DFT results

Calculations on ordered CdS0.5Se0.5 (R-3m, #166) (+3% [1-100]/[11-20] shear strain) with PBEsol yield an elastic strain energy of 1.742 meV/atom and a stress in shear of 0.910 GPa.